LDA+U run on ordered Hf₀.₅Ti₀.₅O₂(100) surface [I4̄m2], film 7.8 angstroms in thickness (remark: doubtful: it includes the strain energy of another functional's geometry) finished: E_surf = 1.1 J/m^2
GGA-PBEsol run on W₂CoNi(110) surface [Pmmm], film 6.4 angstroms in thickness finished: E_surf = 3.0 J/m^2
GGA-PBE run on gamma-TeO₂(001) surface, film 13.2 angstroms in thickness finished: E_surf = 0.4 J/m^2
r²SCAN run on YNi₂Si₂(100) surface [I4/mmm], film 5.9 angstroms in thickness finished: E_surf = 1.9 J/m^2
SevenNet-0+D3(BJ) (machine-learned potential) run on SiCO4 [C2221], (110) surface, 4.4 Å film finished: E_surf = 0.6 J/m^2
PET-MAD-S 1.6 (machine-learned potential) run on BaCu₂As₂(100) surface [I4/mmm], film 10.5 angstroms in thickness finished: E_surf = 0.9 J/m^2
r²SCAN run on WN₂(112̄0) surface [P6̄m2], film 7.2 angstroms in thickness finished: E_surf = 3.7 J/m^2
GGA-PBEsol run on Ti4VCN4 [Immm], (001) surface, 22.3 Å film finished: E_surf = 3.0 J/m^2
SevenNet-0+D3(BJ) (machine-learned potential) run on In₂GaAlO₆(112̄0) surface [R3̄], film 5.3 angstroms in thickness finished: E_surf = 1.0 J/m^2
rigid-ion Morse (force field) run on TiSnO4 [Cmmm], (010) surface, 13.3 Å film finished: E_surf = 1.8 J/m^2
PBEsol+D3 run on thortveitite-type In₂Ge₂O₇(110) surface [C2/m], film 16.0 angstroms in thickness finished: E_surf = 1.2 J/m^2
GGA-PBEsol run on PtTe₂(101̄0) surface [P3̄m1], film 10.5 angstroms in thickness finished: E_surf = 0.7 J/m^2
PET-MAD-S 1.6 (machine-learned potential) run on fluorite CaF₂(111) surface, film 15.6 angstroms in thickness finished: E_surf = 0.5 J/m^2; vs observed: surface energy 0.45 J/m² (single crystal, (111) face, low temperature, cleavage)
GGA-PBE run on ordered W₀.₅Mo₀.₅(010) surface [Cmmm], film 9.0 angstroms in thickness finished: E_surf = 3.0 J/m^2
GGA-PBE run on CdZn₂S₃(100) surface [I4̄m2], film 5.9 angstroms in thickness finished: E_surf = 0.4 J/m^2
MACE-MPA-0 (machine-learned potential) run on NiAgCu₄(010) surface [Cm], film 5.5 angstroms in thickness finished: E_surf = 1.3 J/m^2
MACE-MPA-0 (machine-learned potential) run on Au2Ni3Sn2 [C2/m], (001) surface, 5.0 Å film finished: E_surf = 0.8 J/m^2
MACE-MPA-0 (machine-learned potential) run on TiNbO₄(010) surface [Pnc2], film 4.7 angstroms in thickness finished: E_surf = 1.0 J/m^2
r²SCAN run on Pd(001) surface [Fd3̄m], film 4.8 angstroms in thickness finished: E_surf = 1.6 J/m^2; vs observed: Pd (fcc, Fm-3m): mean surface energy 2.1 J/m²
WC run on LiMg₂Ag(110) surface [Fm3̄m], film 4.7 angstroms in thickness (remark: doubtful: it includes the strain energy of another functional's geometry) finished: E_surf = 0.8 J/m^2
GGA-PBEsol run on Sn3SeTe2 [P-3m1], (10-10) surface, 3.8 Å film finished: E_surf = 0.6 J/m^2
WC run on NiAs-type PtSb [P63/mmc], (10-10) surface, 3.7 Å film (remark: doubtful: it includes the strain energy of another functional's geometry) finished: E_surf = 0.9 J/m^2
r²SCAN run on TaN [P-6m2], (11-20) surface, 8.7 Å film (remark: doubtful: it includes the strain energy of another functional's geometry) finished: E_surf = 3.5 J/m^2
RPBE run on HfTiNbN₃(110) surface [I4mm], film 8.7 angstroms in thickness (remark: doubtful: it includes the strain energy of another functional's geometry) finished: E_surf = 1.0 J/m^2